At the r2SCAN+rVV10 level, GeSe [#63] shows a density of 4.80 g/cc, a decomposition energy (negative if stable) of 30 meV atom⁻¹, an atomisation energy per atom of 3.59 eV per atom and an electronic DOS g(E_F) of 0.07 per eV per atom. Measurements on GeSe (Pnma) find a cohesive energy of 3.33 eV per atom (heats of formation). Measurements on GeSe (orthorhombic, Pnma) find a density of 5.6 g/cm³ (298 K).

At the r2SCAN+U level, MoMnO4 [#2] shows a density of 4.15 g/cc and a decomposition energy (negative if stable) of 18 meV atom⁻¹. When MoMnO4 (α, C2/m) is measured, the density is 4.05 g/cm³ (297 K, pycnometry).

According to r2SCAN meta-GGA, GaZn2AgS4 [#121] has a density of 4.42 g/cc, a decomposition energy (negative if stable) of 10 meV atom⁻¹ and an atomisation energy per atom of 3.36 eV per atom.

According to r2SCAN meta-GGA, Ni4YSb2 [#136] has a density of 8.36 g/cc, an atomisation energy per atom of 4.39 eV per atom and an electronic DOS g(E_F) of 0.655 per eV per atom.

At the r2SCAN meta-GGA level, defect chalcopyrite In2CdTe4 shows a density of 5.56 g/cc, a decomposition energy (negative if stable) of -18 meV atom⁻¹ and an atomisation energy per atom of 2.65 eV per atom. In the lab, it shows a density of 5.9 g/cm³ (defect chalcopyrite).

According to r2SCAN+rVV10, Th3P4-type Th3As4 has a density of 9.47 g/cc, a decomposition energy (negative if stable) of -120 meV atom⁻¹ and an atomisation energy per atom of 6.04 eV per atom.

At the r2SCAN meta-GGA level, In2Ti2N [#166] shows a density of 6.92 g/cc, a decomposition energy (negative if stable) of 74 meV atom⁻¹, an atomisation energy per atom of 4.69 eV per atom and an electronic DOS g(E_F) of 0.57 per eV per atom.

According to r2SCAN+U+rVV10, GdCuO2 [R-3m] has a density of 6.60 g/cc and a decomposition energy (negative if stable) of 30 meV atom⁻¹.

According to r2SCAN+rVV10, PN5S3F2 [#160] has a density of 2.29 g/cc, a decomposition energy (negative if stable) of 510 meV atom⁻¹ and an atomisation energy per atom of 3.72 eV per atom.

At the r2SCAN meta-GGA level, SnPtTe [#198] shows a density of 10.46 g/cc, a decomposition energy (negative if stable) of 14 meV atom⁻¹ and an atomisation energy per atom of 4.29 eV per atom.

At the r2SCAN+U level, Fe4O5 [#63] shows a density of 5.58 g/cc and a decomposition energy (negative if stable) of 68 meV atom⁻¹.

At the r2SCAN meta-GGA level, Sc2ZnO [R-3m] shows a density of 4.67 g/cc, a decomposition energy (negative if stable) of 147 meV atom⁻¹, an atomisation energy per atom of 4.78 eV per atom and an electronic DOS g(E_F) of 0.53 per eV per atom.

At the r2SCAN meta-GGA level, Ga4LaCa2 [#71] shows a density of 4.66 g/cc, a decomposition energy (negative if stable) of -1 meV atom⁻¹, an atomisation energy per atom of 3.44 eV per atom and an electronic DOS g(E_F) of 0.50 per eV per atom.

According to r2SCAN meta-GGA, TaScMg2O6 [#146] has a density of 5.61 g/cc, a decomposition energy (negative if stable) of 15 meV atom⁻¹ and an atomisation energy per atom of 6.52 eV per atom.

At the HSEsol level, Sn4CuPb11Te16 [#1] shows a density of 7.75 g/cc and a decomposition energy (negative if stable) of 33 meV atom⁻¹.

At the r2SCAN+rVV10 level, ThGeS [I4/mmm] shows a density of 8.37 g/cc, a decomposition energy (negative if stable) of -103 meV atom⁻¹, an atomisation energy per atom of 6.11 eV per atom and an electronic DOS g(E_F) of 0.22 per eV per atom. As measured, ThGeS (tetragonal, P4/nmm) has a density of 8.32 g/cm³ (powder, directly measured density).

At the r2SCAN meta-GGA level, Ta2MgLiN4 [#119] shows a density of 9.34 g/cc, a decomposition energy (negative if stable) of 44 meV atom⁻¹, an atomisation energy per atom of 6.07 eV per atom and an electronic DOS g(E_F) of 0.26 per eV per atom.

According to r2SCAN meta-GGA, gehlenite (Al2Ca2SiO7) has a density of 3.07 g/cc, a decomposition energy (negative if stable) of 23 meV atom⁻¹ and an atomisation energy per atom of 6.29 eV per atom. As measured, it has a density of 3.04 g/cm³.

At the r2SCAN+U level, YCrB2O6 [#148] shows a density of 4.21 g/cc and a decomposition energy (negative if stable) of 14 meV atom⁻¹.

According to r2SCAN meta-GGA, BeGeAsP [#9] has a density of 4.18 g/cc, a decomposition energy (negative if stable) of 3 meV atom⁻¹ and an atomisation energy per atom of 3.77 eV per atom.

According to r2SCAN meta-GGA, In2La5Ge [#55] has a density of 6.51 g/cc, a decomposition energy (negative if stable) of 44 meV atom⁻¹, an atomisation energy per atom of 4.15 eV per atom and an electronic DOS g(E_F) of 0.81 per eV per atom.

According to r2SCAN meta-GGA, AlNd2Ge2As4 [#12] has a density of 6.06 g/cc, a decomposition energy (negative if stable) of 423 meV atom⁻¹ and an electronic DOS g(E_F) of 0.20 per eV per atom.

At the HSE06+D3 level, TiPb9O11 [#75] shows a density of 9.37 g/cc.

According to r2SCAN meta-GGA, HfZnN2 [#33] has a density of 8.42 g/cc, a decomposition energy (negative if stable) of 66 meV atom⁻¹ and an atomisation energy per atom of 5.48 eV per atom.

According to r2SCAN meta-GGA, Cd3(AsO4)(BO3) [Pna21] has a density of 5.67 g/cc, a decomposition energy (negative if stable) of -7 meV atom⁻¹ and an atomisation energy per atom of 4.34 eV per atom.

According to r2SCAN meta-GGA, Ca12Ga14O33 [I-4] has a density of 3.59 g/cc, a decomposition energy (negative if stable) of 42 meV atom⁻¹ and an atomisation energy per atom of 5.25 eV per atom.

According to r2SCAN meta-GGA, Hg2Ag2BaO4 [#125] has a density of 8.24 g/cc, a decomposition energy (negative if stable) of -11 meV atom⁻¹ and an atomisation energy per atom of 3.18 eV per atom.

According to r2SCAN meta-GGA, MgKP [#129] has a density of 2.09 g/cc, a decomposition energy (negative if stable) of -167 meV atom⁻¹ and an atomisation energy per atom of 2.79 eV per atom.

At the r2SCAN meta-GGA level, Zn5Ni2 [#127] shows a density of 8.03 g/cc, a decomposition energy (negative if stable) of 40 meV atom⁻¹, an atomisation energy per atom of 2.53 eV per atom and an electronic DOS g(E_F) of 0.37 per eV per atom.

At the r2SCAN+rVV10 level, InTlSe [#157] shows a density of 7.59 g/cc, a decomposition energy (negative if stable) of 40 meV atom⁻¹, an atomisation energy per atom of 2.97 eV per atom and an electronic DOS g(E_F) of 0.05 per eV per atom.

According to r2SCAN meta-GGA, Sc6SbS4 [Cmcm] has a density of 4.05 g/cc, a decomposition energy (negative if stable) of 20 meV atom⁻¹, an atomisation energy per atom of 5.27 eV per atom and an electronic DOS g(E_F) of 0.65 per eV per atom.

According to r2SCAN meta-GGA, SrNi4Cu8 [I4/mmm] has a density of 8.23 g/cc, a decomposition energy (negative if stable) of 53 meV atom⁻¹, an atomisation energy per atom of 3.95 eV per atom and an electronic DOS g(E_F) of 0.52 per eV per atom.